Relaxed structures from a DFT study of SiH2I2 adsorbed on Ru/Si-terminated CsCl-type RuSi(110) precovered with 2.1 tmm per nm²

They can include metastable forms and reference structures, such as a clean host or a free molecule. Learned potentials proposed many of the starting structures, and made any amorphous part.

A slab (C8H14I2Ru32Si33), relaxed in rev-vdW-DF2 with the first 32 atoms held:
89
Lattice="10.1525 0 0 -3.3842 9.5719 0 0 0 25" pbc="T T F"
Ru 0.846 1.196 6
Si 3.384 1.196 6
Ru 5.922 1.196 6
Si 8.46 1.196 6
Si 0 3.59 6
Ru 2.538 3.59 6
Si 5.076 3.59 6
Ru 7.614 3.59 6
Ru -0.846 5.982 6
Si 1.692 5.982 6
Ru 4.23 5.982 6
Si 6.768 5.982 6
Si -1.692 8.375 6
Ru 0.846 8.375 6
Si 3.384 8.375 6
Ru 5.922 8.375 6
Si 0 0 8.072
Ru 2.538 0 8.072
Si 5.076 0 8.072
Ru 7.614 0 8.072
Ru -0.846 2.393 8.072
Si 1.692 2.393 8.072
Ru 4.23 2.393 8.072
Si 6.768 2.393 8.072
Si -1.692 4.786 8.072
Ru 0.846 4.786 8.072
Si 3.384 4.786 8.072
Ru 5.922 4.786 8.072
Ru -2.538 7.179 8.072
Si 0 7.179 8.072
Ru 2.538 7.179 8.072
Si 5.076 7.179 8.072
Ru 5.911 1.207 10.097
Ru 0.784 1.252 10.136
Ru 2.535 3.562 10.103
Ru 7.619 3.606 10.106
Ru -0.763 5.949 10.146
Ru 4.235 5.985 10.06
Si -1.704 8.371 10.146
Ru 0.889 8.352 10.097
Ru 5.912 8.428 10.079
Si 3.368 1.178 10.185
Si 8.46 1.197 10.157
Si 0.019 3.607 10.153
Si 5.019 3.615 10.233
Si 1.76 5.989 10.23
Si 6.717 6.026 10.19
Si 3.434 8.362 10.24
Si 6.795 2.375 12.092
Si 8.366 4.868 12.13
Ru -2.538 7.196 12.098
Ru -0.904 9.51 12.089
Si 1.612 9.564 12.136
Ru 7.638 0.102 12.218
Si 1.787 2.357 12.161
Ru 5.89 4.713 12.216
Si 6.75 9.568 12.243
Ru 4.272 2.312 12.254
Ru -0.851 2.537 12.27
Ru 0.996 4.769 12.32
Si 0.014 7.191 12.311
Ru 2.595 7.273 12.255
Si 5.195 7.031 12.798
Si 3.406 5 12.898
H 8.724 2.623 13.871
H 1.071 5.054 13.963
Si -0.071 3.699 14.211
C 5.98 4.072 14.351
C 2.65 7.792 14.447
C 7.563 0.226 14.505
C 4.388 2.113 14.52
C 4.66 3.493 14.541
H 6.802 3.37 14.551
C 3.964 8.408 14.573
H 6.732 0.884 14.748
H 5.203 1.427 14.735
C 3.561 4.475 14.733
C 5.157 7.529 14.664
H 1.821 8.47 14.688
H 8.534 0.59 14.846
H 3.414 1.773 14.871
H 6.139 5 14.907
H 6.069 8.074 14.938
H 2.543 6.847 14.99
H 2.652 4.003 15.113
H 5.016 6.683 15.345
H 3.861 5.268 15.428
I -1.21 5.305 15.811
I 0.844 2.101 15.968

A slab (C8H14I2Ru32Si33), relaxed in rev-vdW-DF2 with the first 32 atoms held:
89
Lattice="10.1525 0 0 -3.3842 9.5719 0 0 0 25" pbc="T T F"
Ru 0.846 1.196 6
Si 3.384 1.196 6
Ru 5.922 1.196 6
Si 8.46 1.196 6
Si 0 3.59 6
Ru 2.538 3.59 6
Si 5.076 3.59 6
Ru 7.614 3.59 6
Ru -0.846 5.982 6
Si 1.692 5.982 6
Ru 4.23 5.982 6
Si 6.768 5.982 6
Si -1.692 8.375 6
Ru 0.846 8.375 6
Si 3.384 8.375 6
Ru 5.922 8.375 6
Si 0 0 8.072
Ru 2.538 0 8.072
Si 5.076 0 8.072
Ru 7.614 0 8.072
Ru -0.846 2.393 8.072
Si 1.692 2.393 8.072
Ru 4.23 2.393 8.072
Si 6.768 2.393 8.072
Si -1.692 4.786 8.072
Ru 0.846 4.786 8.072
Si 3.384 4.786 8.072
Ru 5.922 4.786 8.072
Ru -2.538 7.179 8.072
Si 0 7.179 8.072
Ru 2.538 7.179 8.072
Si 5.076 7.179 8.072
Ru 0.888 1.191 10.068
Ru 5.88 1.202 10.068
Ru 2.54 3.596 10.127
Ru 7.595 3.628 10.068
Ru -0.84 5.986 10.128
Ru 4.224 5.978 10.127
Ru 5.941 8.338 10.068
Ru 0.845 8.368 10.128
Si 3.384 1.196 10.213
Si 8.46 1.197 10.169
Si -0.005 3.583 10.167
Si 5.101 3.572 10.243
Si 1.692 5.982 10.193
Si 6.769 5.982 10.213
Si -1.717 8.393 10.244
Si 3.389 8.382 10.167
Ru 7.616 0.002 12.096
Ru 9.305 2.391 12.096
Si 3.354 4.808 12.135
Si 0.03 7.157 12.137
Si 5.105 0.093 12.189
Si 1.663 2.299 12.186
Ru 4.222 2.416 12.236
Si 8.382 4.728 12.189
Ru 0.832 4.765 12.213
Ru 5.898 4.785 12.236
Ru -2.514 7.18 12.237
Ru 2.553 7.199 12.213
Si 5.155 7.238 12.186
Ru -0.839 9.548 12.237
Si 10.058 0.068 12.749
Si 6.863 2.326 12.747
C 4.24 2.644 14.488
C 5.69 4.692 14.488
C -2.311 7.276 14.489
C -0.861 9.322 14.489
C 5.514 3.279 14.622
C -2.135 8.688 14.624
C 6.714 2.43 14.698
H 3.372 3.259 14.749
H 4.822 5.307 14.749
C -3.335 9.538 14.7
H -1.442 6.662 14.753
H 0.006 8.706 14.752
H 2.56 0.758 14.904
H 4.203 1.637 14.904
H 6.628 5.061 14.903
H 6.903 6.906 14.904
I 0.508 4.317 14.973
I 2.869 7.652 14.973
H 0.221 0.96 15.131
H 6.543 1.436 15.13
H 7.594 2.921 15.131
H 5.937 9.047 15.132
Si 1.825 5.889 16.466
H 2.906 5.124 17.153
H 0.907 6.538 17.447

A slab (C8H14I2Ru32Si33), relaxed in rev-vdW-DF2 with the first 32 atoms held:
89
Lattice="10.1525 0 0 -3.3842 9.5719 0 0 0 25" pbc="T T F"
Ru 0.846 1.196 6
Si 3.384 1.196 6
Ru 5.922 1.196 6
Si 8.46 1.196 6
Si 0 3.59 6
Ru 2.538 3.59 6
Si 5.076 3.59 6
Ru 7.614 3.59 6
Ru -0.846 5.982 6
Si 1.692 5.982 6
Ru 4.23 5.982 6
Si 6.768 5.982 6
Si -1.692 8.375 6
Ru 0.846 8.375 6
Si 3.384 8.375 6
Ru 5.922 8.375 6
Si 0 0 8.072
Ru 2.538 0 8.072
Si 5.076 0 8.072
Ru 7.614 0 8.072
Ru -0.846 2.393 8.072
Si 1.692 2.393 8.072
Ru 4.23 2.393 8.072
Si 6.768 2.393 8.072
Si -1.692 4.786 8.072
Ru 0.846 4.786 8.072
Si 3.384 4.786 8.072
Ru 5.922 4.786 8.072
Ru -2.538 7.179 8.072
Si 0 7.179 8.072
Ru 2.538 7.179 8.072
Si 5.076 7.179 8.072
Ru 0.868 1.167 10.09
Ru 5.93 1.197 10.118
Ru 2.574 3.578 10.099
Ru 7.617 3.592 10.076
Ru -0.848 5.979 10.076
Ru 4.19 5.996 10.094
Ru 0.843 8.372 10.118
Ru 5.9 8.406 10.09
Si 8.48 1.208 10.171
Si 0.02 3.571 10.167
Si 5.084 3.611 10.173
Si 1.682 5.962 10.176
Si 6.746 6.003 10.162
Si -1.709 8.366 10.169
Si 3.362 1.216 10.252
Si 3.408 8.357 10.251
Ru 9.3 2.402 12.11
Ru 0.817 4.784 12.113
Ru 5.942 4.796 12.1
Ru -2.53 7.172 12.104
Si 1.697 9.568 12.107
Si 0.003 0.003 12.21
Ru 2.54 0.002 12.226
Ru 7.62 0 12.233
Ru 4.264 2.402 12.227
Si 6.774 2.391 12.233
Si 3.381 4.781 12.192
Si 8.452 4.79 12.204
Si -0.005 7.187 12.237
Ru 2.515 7.166 12.229
Si 1.595 2.462 12.636
Si 5.176 7.118 12.618
C 2.778 0.177 14.449
C 4.253 2.216 14.484
C 2.591 7.314 14.485
C 4.048 9.367 14.464
C 2.965 1.599 14.564
C 1.763 2.447 14.603
C 5.083 7.102 14.604
C 3.879 7.938 14.58
H 0.136 5.156 14.729
H 6.559 0.377 14.774
H 5.096 1.58 14.768
H 1.746 7.936 14.797
H 0.253 9.147 14.756
H 8.363 0.183 14.888
H 4.328 3.23 14.887
H 2.534 6.294 14.876
H -1.543 9.373 14.87
H 1.945 3.458 14.985
H 4.941 6.083 14.983
H 5.973 7.579 15.03
H 0.889 1.975 15.07
I 8.086 3.15 16.032
Si -0.391 4.945 16.121
I -1.395 7.027 16.939
H 0.666 4.538 17.087

A slab (C8H12Ru32Si32), relaxed in rev-vdW-DF2 with the first 32 atoms held:
84
Lattice="10.1525 0 0 -3.3842 9.5719 0 0 0 25" pbc="T T F"
Ru 0.846 1.196 6
Si 3.384 1.196 6
Ru 5.922 1.196 6
Si 8.46 1.196 6
Si 0 3.59 6
Ru 2.538 3.59 6
Si 5.076 3.59 6
Ru 7.614 3.59 6
Ru -0.846 5.982 6
Si 1.692 5.982 6
Ru 4.23 5.982 6
Si 6.768 5.982 6
Si -1.692 8.375 6
Ru 0.846 8.375 6
Si 3.384 8.375 6
Ru 5.922 8.375 6
Si 0 0 8.072
Ru 2.538 0 8.072
Si 5.076 0 8.072
Ru 7.614 0 8.072
Ru -0.846 2.393 8.072
Si 1.692 2.393 8.072
Ru 4.23 2.393 8.072
Si 6.768 2.393 8.072
Si -1.692 4.786 8.072
Ru 0.846 4.786 8.072
Si 3.384 4.786 8.072
Ru 5.922 4.786 8.072
Ru -2.538 7.179 8.072
Si 0 7.179 8.072
Ru 2.538 7.179 8.072
Si 5.076 7.179 8.072
Ru 0.846 1.197 10.075
Ru 5.923 1.198 10.105
Ru 2.564 3.546 10.09
Ru 7.583 3.616 10.091
Ru -0.845 5.983 10.073
Ru 4.23 5.983 10.067
Ru 0.878 8.353 10.09
Ru 5.895 8.421 10.093
Si 3.36 1.179 10.187
Si 8.486 1.218 10.187
Si 0.022 3.607 10.154
Si 5.04 3.614 10.241
Si 1.723 5.968 10.205
Si 6.738 6.001 10.206
Si -1.712 8.362 10.154
Si 3.421 8.356 10.238
Si 5 0.011 12.12
Si 6.844 2.39 12.121
Ru -0.788 2.46 12.097
Ru 0.854 4.798 12.112
Ru 7.613 7.172 12.111
Ru -0.903 9.511 12.097
Ru 7.61 0.077 12.241
Ru 4.235 2.323 12.239
Si 1.723 2.406 12.211
Ru 5.894 4.71 12.24
Ru 2.567 7.267 12.238
Si 6.739 9.565 12.209
Si -1.689 4.802 12.285
Si 0 7.168 12.285
Si 3.314 4.955 12.755
Si 5.153 7.029 12.754
C 5.823 4.12 14.398
C 2.641 7.878 14.388
C 7.569 0.313 14.521
C 4.269 2.12 14.52
C 4.498 3.509 14.525
C 3.965 8.496 14.511
H 6.645 3.435 14.645
C 3.344 4.442 14.619
C 5.123 7.566 14.61
H 1.818 8.562 14.636
H 8.546 0.681 14.842
H 6.739 0.973 14.761
H 5.094 1.456 14.766
H 3.291 1.76 14.846
H 2.409 3.948 14.911
H 6.058 8.069 14.891
H 5.929 5.053 14.961
H 2.539 6.95 14.961
H 3.55 5.278 15.299
H 4.925 6.743 15.31
